Crystal, Symmetry, Case, Theory, Shortest O-W distance [Å]
W, Im-3m, "interstitial O paired with Al substituting for W, 108-site supercell, pair separation 4.28 Å, 1 common host neighbor, O coordinated by 4 W", DFT (r2SCAN), 1.96